First-principles data

Crystal; System; Functional; Remark; Log10 of the uptake rate on Mo(110) over that on Si3N4 (150 °C); Log10 of the uptake rate on Mo(110) over that on Si3N4 (250 °C); Log10 of the uptake rate on Mo(110) over that on Si3N4 (350 °C)
bare Mo(110) versus amorphous Si3N4 with 4.3 NH2 and 4.3 NH per nm²; "initial uptake of Mo(CO)6 after the inhibitor (dimethylamino)trimethylsilane (100 Pa; a full layer wherever it stays), precursor at 10 Pa"; transition-state theory on optB88-vdW//r²SCAN+rVV10 (no better than guessing on published processes); "r2SCAN+rVV10 missed its lab check on sticking probabilities; first steps on ideal surfaces, not a film's selectivity; one patch of a glass that a learned potential made; the slab has a lower form; this approach missed its lab check on selectivity; uptake on Mo(110) is rough"; -0.2; -0.4; -0.6